At the r2SCAN meta-GGA level, monoclinic Sr4PbTi3O12 (space group #8) shows a G of 84 GPa and a Young's modulus of 210 GPa.
Experiment gives BeAl2O4 (Pnma) a shear modulus of 158.58 GPa (olivine, 298 K, Hill average from single-crystal constants, ultrasonic pulse) and a Young's modulus of 446 GPa. At the r2SCAN meta-GGA level, BeAl2O4 (space group Pnma) shows a G of 163 GPa and a Young's modulus of 398 GPa.
According to r2SCAN meta-GGA, rhombohedral CaThB2N4 (space group #155) has a G of 63 GPa and a Young's modulus of 168 GPa.
According to DFT (PBEsol), orthorhombic Nb2IrBe2 (space group #71) has a G of 102 GPa and a Young's modulus of 264 GPa.
At the r2SCAN meta-GGA level, C14 Ti2Ni3Si shows a G of 108 GPa and a Young's modulus of 275 GPa.
At the r2SCAN meta-GGA level, tetragonal LaRuSi (space group #129) shows a G of 41 GPa and a Young's modulus of 103 GPa.
At the r2SCAN meta-GGA level, monoclinic LaYScAlO6 (space group #7) shows a G of 98 GPa and a Young's modulus of 250 GPa.
At the r2SCAN meta-GGA level, D019 Ti3In shows a G of 49 GPa and a Young's modulus of 130 GPa.